First-principles data

compound; symmetry; case; measured; theory; theoretical band gap Eg [eV]
AlGaAs2; P3m1; -; -; HSE06+D4; 1.6
CsSnBr3; R-3m; -; -; HSE06@PBE; 1.0
zinc blende AlAs; -; -; band gap = 2.2 eV (zinc blende, 300 K); WC; 1.4
NaAgBi2O6; R3; -; -; PW91; 0.0
L12 Fe3Pt; Pm-3m; -; -; DFT (LDA); 0.0
tetragonal SnF₄; I4/mmm; two-dimensional crystal, 3-layer; -; HSE06@PBE; 5.8
galena (PbS); Fm3̄m; -; band gap = 0.4 eV (bulk); DFT-HSE06; 1.0
orthorhombic ordered ZnS₀.₅Se₀.₅(010); Pmc2₁; 6.8 Å thick layer; -; HSE06@PBE; 2.8
monoclinic ordered WSe₁.₅S₀.₅; Cm; -; -; PBE+D3(BJ); 0.9
tetragonal SnF₂(001); -; 10.2 Å thick layer; -; PBE0@PBE; 4.6
SiGe; Cm; (010) surface, 3.9 Å film, hydrogen-capped; Si0.5Ge0.5 (alloy, amorphous): optical gap = 1.45 eV (film, hydrogenated a-Si,Ge:H, about 50 at.% Ge, glow discharge, Tauc plot); PBE0@PBE; 3.5
monoclinic Al₄GeO₈(001); C2/m; 15.2 Å thick layer; -; DFT-PBE; 1.9